Simulation summary

According to r2SCAN+rVV10, monoclinic K2LaPaSe4 (P2/m) has a magnetic polarization J of 0.094 T and a degree of spin polarisation at the Fermi energy of 79 %.
According to DFT-r2SCAN, beta-Ta2H (C222) has an elastic modulus c11 of 270 GPa, an elastic modulus c12 of 167 GPa, an elastic modulus c13 of 155 GPa, an elastic modulus c22 of 331 GPa, an elastic modulus c23 of 177 GPa and an elastic modulus c33 of 345 GPa.
At the r2SCAN+U level, monoclinic Cs2UI4F2 (C2/m) shows a density of states effective mass for electrons of 22 m₀, an effective density of states in the conduction band at 300 K of 2.7e+21 cm⁻³, a splitting between the lowest CB and the next like-spin CB of 0.00 eV, an energy separation to the opposite-spin conduction band minimum of 0.59 eV, a hole effective mass of 2.7 m₀ and a m_h* (DOS) of 1.6 m₀.
According to DFT-r2SCAN, Sc2Rh5Sn (Pbam) has an average Bader charge of Sc of 1.60 e, an average Bader charge of Rh of -0.73 e and an average Bader charge of Sn of 0.43 e.